First-principles data

HgBe₄Se₂Te₃ (No. 160) / HSE / heat of formation -0.5 eV per atom
CaAg₂S₂ (No. 164) / PET-MAD-S 1.6 (machine-learned potential) / heat of formation -1.1 eV per atom